Computed values

Compound & System & Functional & Remark & Result \\
\hline
vacuum-separated HfO$_2$ (001) slab containing 6 cation planes and constructed from the non-centrosymmetric orthorhombic structure (space group Pca2_1) & P$_s$ along c, 1 × (NH$_2$⁻ on the + face, H⁺ on the − face) adsorbed per cell of area 26 Å² & r2SCAN on r2SCAN+rVV10 geometries & not checked against measurements & surface energy σ (mean of both faces, relative to the crystal and free NH3 at 0 K) 1.53 J/m^2; E$_{rel}$ w.r.t. monoclinic P21/c bulk and NH$_3$(g) at 0 K 478.2 meV per cation; parent-crystal ΔE vs. bulk monoclinic (P21/c) 61.7 meV per cation \\
a free-standing (010) film of 6 cation layers cut from monoclinic (P21/c) ZrO2 & with 2 H2O taken up on each face per 27 Å² cell & HSE06 on r2SCAN+rVV10 geometries & the same calculation in r2SCAN+rVV10 missed its lab check & surface energy σ (mean of both faces, relative to the crystal and free H2O at 0 K) -0.08 J/m^2; total-energy change on adsorption per H$_2$O added to the pristine slab (negative if stabilizing) -1.149 eV \\